With r2SCAN+rVV10, we obtain for a shorted capacitor of polar (Pca21) Hf0.5Zr0.5O2 (001) between Mo(110) electrodes (8 cation planes thick, ordered alloy, bcc Mo strained to fit the film, abrupt single-domain model, polarization counted from cubic fluorite, with 1/2 H added for each outermost cation at its top interface, polarized toward the top interface, at the interface that the polarization points away from) (remark: not checked against measurements) an areal density of contacts from the film's O to the electrode's Mo of 18.9 per nm², a shortest length of contacts from the film's O to the electrode's Mo of 2.07 Å, a mean length of contacts from the film's O to the electrode's Mo of 2.18 Å, an areal density of contacts from the film's Hf to the electrode's Mo of 12.6 per nm², a shortest length of contacts from the film's Hf to the electrode's Mo of 2.94 Å and a mean length of contacts from the film's Hf to the electrode's Mo of 3.41 Å.